Simulation summary

| formula | case | functional | remark | nearest surface Mo distance from adsorbate C [Å] | nearest surface Mo distance from adsorbate O [Å] | maximum C–H bond distance in the adsorbate [Å] | internal C-O bond length of the adsorbate [Å] | internal O-H bond length of the adsorbate [Å] |
|---|---|---|---|---|---|---|---|---|
| CH2OH adsorbed on Mo(110) precovered with 7.1 F per nm² | 1.12 nm² cell | rev-vdW-DF2 | the layer rearranges into a higher form than its reference, and a lower one may exist | 2.27 | 2.22 | 1.11 | 1.49 | 0.98 |